First-principles data

Within LAK with a full core hole on r2SCAN geometries, an O atom (neighbours Ga at 1.91 Å (which has 4 O), Zn at 2.00 Å (4 O), Zn at 2.11 Å (4 O), In at 2.17 Å (4 O)) in amorphous oxide with a metal composition of In:Ga:Zn = 2:1:3 (quenched sample no. 3, free of defects, convolved with a 1 eV broadening function, energies calibrated on the observed peak of ZnO) (remark: such values missed their lab check; a learned potential made the glass) is found to have an energy of the 5th of 5 peaks in the oxygen K-edge X-ray absorption spectrum of 547.1 eV.